{"formula": "Pd₂PtCo₅", "sg": "Cmmm", "xc": "r2SCAN", "crystallographic density Dx [g/cm³]": 11.47, "average nearest-neighbor distance [Å]": 2.583, "a [Å]": 7.367, "b-axis lattice constant [Å]": 7.451, "c lattice constant [Å]": 3.708, "mean distance d_avg of the 12 nearest atoms from the Co site [Å]": 2.616}
{"formula": "Hf₂Sn", "sg": "P6₃/mmc", "xc": "r2SCAN", "crystallographic density Dx [g/cm³]": 12.35, "average nearest-neighbor distance [Å]": 2.909, "a [Å]": 4.996, "c lattice constant [Å]": 5.919, "average Hf-site bond length (first coordination sphere) [Å]": 3.154}
{"formula": "Sb2O3", "sg": "P21/c", "xc": "rev-vdW-DF2", "crystallographic density Dx [g/cm³]": 5.593, "average nearest-neighbor distance [Å]": 2.004, "a [Å]": 8.226, "b-axis lattice constant [Å]": 4.670, "c lattice constant [Å]": 10.51, "β angle of the conventional unit cell [degrees]": 121.0, "measured": "Sb2O3 (phase not stated): density 5.76 g/cm³"}
{"formula": "Po3As2", "sg": "R-3m", "xc": "r2SCAN+D3(BJ)", "crystallographic density Dx [g/cm³]": 8.690, "average nearest-neighbor distance [Å]": 2.954, "a [Å]": 4.190, "c lattice constant [Å]": 29.28, "mean distance d_avg of the 6 nearest atoms from the As site [Å]": 2.993}
{"formula": "MgPb2SSe2", "sg": "Cmc21", "xc": "PBEsol", "crystallographic density Dx [g/cm³]": 6.593, "average nearest-neighbor distance [Å]": 2.638, "a [Å]": 17.11, "b-axis lattice constant [Å]": 6.088, "c lattice constant [Å]": 6.080, "mean distance d_avg of the 4 nearest atoms from the Pb site [Å]": 2.965}
{"formula": "NiCu₅", "sg": "R32", "xc": "r2SCAN", "crystallographic density Dx [g/cm³]": 9.264, "average nearest-neighbor distance [Å]": 2.503, "a [Å]": 4.341, "c lattice constant [Å]": 12.40, "mean distance d_avg of the 12 nearest atoms from the Ni site [Å]": 2.514}
{"formula": "Fr₃Na₂AgSbP", "sg": "R3m", "xc": "r2SCAN", "crystallographic density Dx [g/cm³]": 5.513, "average nearest-neighbor distance [Å]": 3.093, "a [Å]": 6.068, "c lattice constant [Å]": 27.64, "average Na-site bond length (first coordination sphere) [Å]": 3.917}
{"formula": "Pd₃Ge", "sg": "P6₃/mmc", "xc": "r2SCAN", "crystallographic density Dx [g/cm³]": 11.01, "average nearest-neighbor distance [Å]": 2.707, "a [Å]": 5.571, "c lattice constant [Å]": 4.397, "mean distance d_avg of the 12 nearest atoms from the Pd site [Å]": 2.757}
{"formula": "Ni₃Fe₂Co₂", "sg": "Imm2", "xc": "PBEsol", "crystallographic density Dx [g/cm³]": 9.068, "average nearest-neighbor distance [Å]": 2.442, "a [Å]": 2.462, "b-axis lattice constant [Å]": 3.484, "c lattice constant [Å]": 17.32, "average Ni-site bond length (first coordination sphere) [Å]": 2.582}
{"formula": "MnCr₂SiSe₆", "sg": "R3", "xc": "r2SCAN", "crystallographic density Dx [g/cm³]": 5.343, "average nearest-neighbor distance [Å]": 2.500, "a [Å]": 6.408, "c lattice constant [Å]": 17.33, "mean distance d_avg of the 6 nearest atoms from the Si site [Å]": 2.478}
{"formula": "C₄H₃IN₂", "sg": "Pnma", "xc": "rVV10", "crystallographic density Dx [g/cm³]": 2.630, "average nearest-neighbor distance [Å]": 1.278, "a [Å]": 13.38, "b-axis lattice constant [Å]": 6.367, "c lattice constant [Å]": 6.106, "average I-site bond length (first coordination sphere) [Å]": 2.138}
{"formula": "Y4AsSb2Se", "sg": "Imma", "case": "Imma order with 62% unlike pairs", "xc": "r2SCAN", "crystallographic density Dx [g/cm³]": 5.759, "average nearest-neighbor distance [Å]": 2.991, "a [Å]": 8.508, "b-axis lattice constant [Å]": 12.01, "c lattice constant [Å]": 8.497}
{"formula": "AgYS₂", "sg": "Amm2", "xc": "r2SCAN", "crystallographic density Dx [g/cm³]": 4.731, "average nearest-neighbor distance [Å]": 2.585, "a [Å]": 8.234, "b-axis lattice constant [Å]": 10.77, "c lattice constant [Å]": 8.260, "average Y-site bond length (first coordination sphere) [Å]": 2.709}
{"formula": "Au₄In₃Sn₃", "sg": "P2/c", "xc": "r2SCAN", "crystallographic density Dx [g/cm³]": 10.31, "average nearest-neighbor distance [Å]": 2.800, "a [Å]": 6.747, "b-axis lattice constant [Å]": 8.983, "c lattice constant [Å]": 7.918, "β angle of the conventional unit cell [degrees]": 92.08}
{"formula": "ordered TiSi₀.₅Ge₀.₅O₄", "sg": "Pmma", "xc": "HSE06", "crystallographic density Dx [g/cm³]": 4.764, "average nearest-neighbor distance [Å]": 1.862, "a [Å]": 6.284, "b-axis lattice constant [Å]": 2.838, "c lattice constant [Å]": 12.68, "mean distance d_avg of the 6 nearest atoms from the Ti site [Å]": 1.939}
{"formula": "Ti₃Ni₃Ge₂Si", "sg": "Imm2", "xc": "r2SCAN", "crystallographic density Dx [g/cm³]": 6.235, "average nearest-neighbor distance [Å]": 2.398, "a [Å]": 3.955, "b-axis lattice constant [Å]": 11.87, "c lattice constant [Å]": 5.595, "mean distance d_avg of the 8 nearest atoms from the Ni site [Å]": 2.423}
{"formula": "Cu₂In₃Si₂", "sg": "C2/m", "xc": "r2SCAN", "crystallographic density Dx [g/cm³]": 6.629, "average nearest-neighbor distance [Å]": 2.555, "a [Å]": 13.41, "b-axis lattice constant [Å]": 2.871, "c lattice constant [Å]": 6.879, "β angle of the conventional unit cell [degrees]": 93.49}
{"formula": "Co3Pd5", "sg": "Pmm2", "xc": "r2SCAN", "crystallographic density Dx [g/cm³]": 10.81, "average nearest-neighbor distance [Å]": 2.561, "a [Å]": 2.709, "b-axis lattice constant [Å]": 4.349, "c lattice constant [Å]": 9.243, "mean distance d_avg of the 12 nearest atoms from the Pd site [Å]": 2.721}
{"formula": "Cd₂GeS₄", "sg": "I4̄2m", "xc": "r2SCAN", "crystallographic density Dx [g/cm³]": 3.970, "average nearest-neighbor distance [Å]": 2.314, "a [Å]": 5.986, "c lattice constant [Å]": 9.938, "mean distance d_avg of the 3 nearest atoms from the S site [Å]": 2.439}
{"formula": "Mn₂CoAl", "sg": "F4̄3m", "case": "+0.75% isotropic strain within the (110) plane", "xc": "r2SCAN", "crystallographic density Dx [g/cm³]": 6.250, "average nearest-neighbor distance [Å]": 2.552, "min. Al–1NN distance [Å]": 2.550, "longest center-to-vertex distance in the Al coordination polyhedron [Å]": 2.582, "perpendicular strain ε⊥ along the (110) normal [%]": -0.525}
{"formula": "Mn₃Ta₅", "sg": "P4/mmm", "xc": "r2SCAN", "crystallographic density Dx [g/cm³]": 14.61, "average nearest-neighbor distance [Å]": 2.650, "a [Å]": 3.081, "c lattice constant [Å]": 12.80, "mean distance d_avg of the 8 nearest atoms from the Mn site [Å]": 2.652}
{"formula": "TlAsP2S6", "sg": "P21", "xc": "HSE06", "crystallographic density Dx [g/cm³]": 3.255, "average nearest-neighbor distance [Å]": 2.153, "a [Å]": 6.723, "b-axis lattice constant [Å]": 8.093, "c lattice constant [Å]": 10.06, "β angle of the conventional unit cell [degrees]": 95.94}
{"formula": "Ti₈Fe₆CoIr", "sg": "I4/mmm", "xc": "r2SCAN", "remark": "doubtful", "crystallographic density Dx [g/cm³]": 7.538, "average nearest-neighbor distance [Å]": 2.567, "a [Å]": 4.222, "c lattice constant [Å]": 23.95, "mean distance d_avg of the 14 nearest atoms from the Co site [Å]": 2.790}
{"formula": "SrTaO₃", "sg": "I4/mcm", "xc": "r2SCAN", "crystallographic density Dx [g/cm³]": 8.043, "average nearest-neighbor distance [Å]": 2.162, "a [Å]": 5.689, "c lattice constant [Å]": 8.078, "mean distance d_avg of the 6 nearest atoms from the Ta site [Å]": 2.019}